Computed values

* LaFe3O4 (space group Pm-3n): r2SCAN ΔE_f -1.81 eV per atom
* Ti3Re4Si (space group Pmmm): PET-OMat-S (machine-learned potential) mean atomic volume 14.7 A^3/atom
* Pb7SnS6Se2 (space group C2/m, monoclinic), -1.5% biaxial strain in the (100) plane, other dimensions held: HSE06 calculated direct gap E_g,dir 0.530 eV, E_strained − E_unstrained 5.051 meV/atom, mean in-plane normal stress in the tension-positive convention -1.981 GPa
* scandium(III) sulfide (space group Fddd, orthorhombic), +0.8% uniaxial strain along [001]: HSE06 cell parameter a 7.396 Å, lattice parameter b 10.40 Å, c-axis lattice parameter 22.27 Å, mass density 2.885 g cm⁻³, average distance from each atom to its closest neighbor 2.554 Å, d_min(Sc–first shell) 2.549 Å; vs lab value: unstrained Sc2S3 (Fddd): density 2.91 g/cm³
* CoGaAl (space group P42/mmc), +1% uniaxial strain along [001]: MACE-MPA-0 (machine-learned potential) mean atomic volume 14.8 A^3/atom
* BaCr2O5 (space group Pmmn, orthorhombic), +1.5% uniaxial strain along [001]: r2SCAN mean atomic volume 14.2 A^3/atom
* Zr2C3 (space group Cmcm, orthorhombic): r2SCAN density of states within about 0.2 eV of the Fermi energy 0.154 states/eV per atom
* Pb2MgZn3S6 (space group Pm, monoclinic): GLLB-SC (remark: doubtful) average electron effective mass 0.64 m_e
* ordered Cs2.5K0.5Bi (space group P-6m2, hexagonal): SevenNet-0 (machine-learned potential) minimum optical phonon frequency ω_min at the Γ point (imaginary modes negative) 20.64 cm^-1
* Cr2Fe5Ni (space group I4/mmm, tetragonal): MEAM (force field) (remark: without LO-TO splitting) maximum zone-center phonon frequency (no LO-TO splitting) 251 cm^-1
* orthorhombic BaSi2 (space group Pnma), at 8 GPa: sX-LDA calculated band gap E_g 0.66 eV; vs lab value: BaSi2 (orthorhombic BaSi2 type, Pnma) at ambient pressure: band gap 1.3 eV (300 K, indirect)
* lanthanum ferrite (space group Imma, orthorhombic), +0.8% biaxial strain in the (001) plane: PBEsol (remark: doubtful) E_strained − E_unstrained 1.182 meV/atom, mean in-plane normal stress in the tension-positive convention 2.177 GPa
* full-Heusler MnCo2Si: HSE06 density of states within about 0.2 eV of the Fermi energy 0.205 states/eV per atom, spin polarization near the Fermi level 68.59 %, maximum spin magnetic moment on a single atom 3.435 μB; vs lab value: ordered moment 3.57 μB (Heusler, for Mn)
* YRu4Si6 (space group I-42m): TM density of states within about 0.4 eV of the Fermi energy 0.376 states/eV per atom
* Ru3Co2 (space group I4/mmm), -2.4% uniaxial strain along [001]: r2SCAN (remark: doubtful: it relaxed to a cell whose proportions differ from the given one's by over 8%) mean atomic volume 12.6 A^3/atom
* silicon tetrafluoride (space group I-43m, cubic): HSE06+BSE exciton binding energy (lowest direct state) 3.755 eV, lowest dipole-allowed exciton energy 8.062 eV, BSE refractive index at 589 nm 1.351
* K2InAsI6 (space group R3, rhombohedral): HSE06 mean atomic volume 43.8 A^3/atom
* Mo2CdC (space group R3m): r2SCAN density of states within about 0.2 eV of the Fermi energy 0.719 states/eV per atom, ⟨v_F⟩ 3.485 10⁵ m/s
* HgZn4SeTe4 (space group Cm, monoclinic): GLLB-SC average electron effective mass 0.07 m_e
* CaPdO3 (space group P63mc, hexagonal): r2SCAN+rVV10 reciprocal of the direction-averaged inverse hole effective mass 2.043 m_e
* MnPd5Si (space group P4/mmm, tetragonal): PBEsol M_orb for the most magnetic atomic species 0.013 μB, Poisson's ratio (Voigt–Reuss–Hill average) 0.328, longitudinal acoustic velocity (polycrystalline average) 5.258 km/s, isotropic aggregate V_S 2.661 km/s, elastic Debye temperature θ_D 363.4 K
* LaBiCu2O4 (space group P-3m1), on the lattice of LaYCu2O4: HSE06 calculated band gap E_g 2.22 eV
* sodium disulfide (space group Cmce, orthorhombic), +2.25% shear strain between [100] and [010]: PBEsol (remark: doubtful: it relaxed to a cell whose proportions differ from the given one's by over 8%) calculated direct gap E_g,dir 1.764 eV
* Li2InBiBr6 (space group R-3, rhombohedral): MACE-MPA-0 (machine-learned potential) (remark: without LO-TO splitting) maximum zone-center phonon frequency (no LO-TO splitting) 247 cm^-1
* MgLa2C2 (space group I4/mmm, tetragonal): r2SCAN ΔE_f -0.02 eV per atom
* potassium tantalate (space group Pm-3m, cubic), started as Pm-3m: WC bulk modulus K 202 GPa; vs lab value: bulk modulus 235 GPa (cubic perovskite, adiabatic)
* Zr4PSe5 (space group C2/m, monoclinic), +2.4% biaxial strain in the (001) plane: LDA density of states within about 0.2 eV of the Fermi energy 0.390 states/eV per atom
* Sc5MnPd4 (space group P4/mmm, tetragonal), spins alternating (100) planes: HSE06 (remark: doubtful: it includes the strain energy of another functional's geometry) E − E_FM (FM-initialized reference) 149.8 meV per Mn atom
* Ti3MnS6 (space group R-3, rhombohedral): PBEsol+SOC total magnetic moment per atom 0.29 μB per atom
* ordered Mg0.75Zn0.25O (space group Cmmm, orthorhombic): HSE06 (remark: doubtful) reciprocal of the direction-averaged inverse hole effective mass 1.501 m_e
* Cs2SiS3 (space group C2/m), +3% uniaxial strain along [100]: r2SCAN E_strained − E_unstrained 2.007 meV/atom, uniaxial stress (tension positive) 0.679 GPa
* Al6Te2Se3S (space group P3m1, trigonal), +2% biaxial strain in the (0001) plane: HSE06+D3 average electron effective mass 0.44 m_e